Computed values

Within PBEsol ΔSCF on r²SCAN+rVV10 geometries, a C atom (in CH3Al; bonded to 3 H and Al) of reacted AlHMe2 (split into CH3Al (on Mo), H (on Mo) and CH3 (on Mo)) on Mo(110) (clean surface) (0.89 nm⁻² coverage) (remark: not checked against measurements; other products may be lower; a charge-transfer final state, so the main line may lie higher) is found to have a core-level C 1s binding-energy shift (relative to C bonded to 3 H and Al in gaseous AlHMe2, after adding the adsorbate-free surface's work function) of -1.59 eV.

Within PBE0-D3(BJ), the gas-phase reaction Ca(tfac)2 → Ca(tfac) + tfac (tfac: trifluoroacetylacetonato) is found to have a Ca-O internuclear distance to the outgoing ligand in the undissociated reactant of 2.226 Å, a total Wiberg-Mayer bond order to the dissociating ligand of 0.32, a q_Bader(LG), reactant (LG = leaving group) of -0.84 e and a vertical electronic dissociation energy (unrelaxed fragments) of 578 kJ/mol.

Within r²SCAN+rVV10, the reaction Si-C + H2O → Si-OH + H-C of one molecule with one Si-C bond in amorphous hydrogenated silicon carbonitride (a-SiCN:H) containing 21 at.% hydrogen (Si₄₆N₃₂C₂₆H₂₈ model) (one bond chosen for product stability, 1.91 Å long, coordination 2 N + 2 C at the attacked Si and 1 H + 3 Si at the leaving C, angles to the bond at that C 84°, 114°, 122°) (remark: the glass is a bond-switching model; this glass's gap and easiest reactions may be those of defects) is found to have a ΔZPE of the pre-reaction complex (vs. free molecule + bare glass) of 0.08 eV, a ΔE_ZPE at the TS (vs. free gas + empty glass) of -0.02 eV and a ZPE correction to ΔE_rxn (relative to the separated gas molecule and glass) of 0.15 eV.

Within LAK on r²SCAN geometries, a Ga atom (neighbours O at 1.83, 1.83, 1.85 and 1.91 Å; nearest metal In at 3.00 Å; 2.47 Å from the defect) at interstitial H (charge +1; as a hydroxyl; nearest metals Ga at 2.3 Å, Zn at 2.5 Å, Ga at 2.5 Å, Ga at 2.5 Å and Zn at 2.8 Å) in a-In–Ga–Zn–O with cation ratio In:Ga:Zn = 1:4:1 (remark: such values missed their lab check; a learned potential made the glass) is found to have a nuclear quadrupole coupling constant C_Q of ⁷¹Ga of 26.6 MHz and an electric-field-gradient (EFG) asymmetry η of 0.59.